Computed values

- ZrTi2TaSi8 (Pmm2): WC (remark: doubtful: it includes the strain energy of another functional's geometry) formation energy -0.58 eV/atom
- Hf5ZrN6 (C2/m): LDA (remark: doubtful: it includes the strain energy of another functional's geometry) formation energy -2.41 eV/atom
- GeSi2 (Cm), +1.6% uniaxial strain along [010]: PBEsol calculated smallest direct gap 0.241 eV
- BaO6Ru2Sr (Amm2, No. 38), (100) plane strained biaxially by +1.5%: revPBE net magnetic moment 0.13 μB/atom
- Co3LaSi2 (P6/mmm, No. 191): WC (remark: doubtful) density of states within about 0.2 eV of the Fermi level 0.441 states/eV per atom
- Bi4LaMg4Na (P2/m, No. 10): r2SCAN mean electron effective mass 0.29 m_e
- Sc4InN5 (R-3m), -2% biaxial strain in the (0001) plane: PBE (remark: doubtful) energy relative to the unstrained cell 14.19 meV/atom
- CrMnS2 (Imm2, No. 44): LDA density of states within about 0.2 eV of the Fermi level 0.860 states/eV per atom, spin polarisation near the Fermi level -6.38 %, largest spin moment on one atom 3.438 μB
- O4VW (Cmmm, No. 65): PBE density of states within about 0.2 eV of the Fermi level 0.442 states/eV per atom, spin polarisation near the Fermi level 58.78 %, largest spin moment on one atom 1.673 μB
- CNNbTi (P4/mmm, No. 123): r2SCAN lattice constant a 3.098 Å, lattice constant c 4.361 Å, density 6.618 g/cm³, mean distance to the nearest neighbour 2.181 Å
- α-gallia: HSE06@PBE calculated band gap 4.41 eV; vs experiment: band gap 5.1 eV (α, corundum)
- AuSbO2 (P3m1): PBEsol density 8.951 g/cm³, mean distance to the nearest neighbour 2.129 Å, lattice constant a 3.831 Å, lattice constant c 5.118 Å, mean distance from the Sb site to its 4 nearest neighbours 2.152 Å
- Al2NiRu (P4/mmm, No. 123), (001) plane strained biaxially by -2%: PBEsol (remark: without LO-TO splitting) highest zone-center phonon frequency 379 cm-1
- Cd2HgMg2Te6Zn (C2, No. 5), +1% (100) biaxial strain, out-of-plane dimension fixed: LDA mean electron effective mass 0.08 m_e
- HfMnCo (Imma): SevenNet-0 (machine-learned potential) (remark: not the ground state) lowest optical phonon at the zone centre (negative if imaginary) 71.37 cm⁻¹
- BaHf2O6Sr (I-42m, No. 121): MACE-MPA-0 (machine-learned potential) volume 14.4 Å³/atom
- KMo2AgC2 (P-6m2): RPBE volume 16.3 Å³/atom
- ordered In0.5Al0.5N (Cm, No. 8), (100) plane strained biaxially by +1.2%: HSE06@PBE calculated smallest direct gap 2.164 eV; vs experiment: In0.5Al0.5N (alloy, wurtzite, P63mc): optical gap 2.56 eV (film, sputtered on sapphire, degenerate n-type 10^20-10^21 cm-3, Burstein-Moss shifted)
- Br6FeRu, 2D form, both in-plane lattice constants changed by +1.6%: PET-OMat-S (machine-learned potential) energy relative to the unstrained cell 0.099 meV/atom, mean in-plane stress, positive in tension -0.104 N/m
- Fe3Ga2Mn3 (C2/m, No. 12), (010) plane strained biaxially by +1.6%: PBEsol lattice constant a 7.984 Å, lattice constant b 3.533 Å, lattice constant c 7.501 Å, density 8.407 g/cm³, mean distance to the nearest neighbour 2.480 Å, shortest distance from Fe to its first shell of neighbours 2.482 Å
- galena (lead sulphide) (Fm-3m, No. 225): GW (G0W0 from PBE) calculated band gap 0.52 eV; vs experiment: band gap 0.4 eV (bulk)
- B2FePt (Imma, No. 74): PET-OMat-S (machine-learned potential) (remark: without LO-TO splitting) highest zone-center phonon frequency 672 cm-1
- Mn2OS (R-3m, No. 166): PBE hole mass (harmonic mean over directions) 0.395 m_e, largest spin moment on one atom 4.152 μB
- Mg3Zn2CdS3Se3 (P31m), +2.4% uniaxial strain along [0001]: PBEsol lowest optical phonon at the zone centre (negative if imaginary) 62.32 cm⁻¹, mean electronic relative permittivity 5.595, long-wavelength refractive index (mean over directions) 2.365